Calculated properties

[RPBE-D3//r2SCAN+rVV10] Nb(OEt)5 adsorbed on α-cristobalite SiO2(101) with 4.9 single silanols per nm², 0.61 intact molecules per nm² (remark: the same calculation in r2SCAN+rVV10 missed its lab check; counts from the monomer, though the vapour can be largely dimers): adsorption energy E_ads (negative = exothermic) = -1.15 eV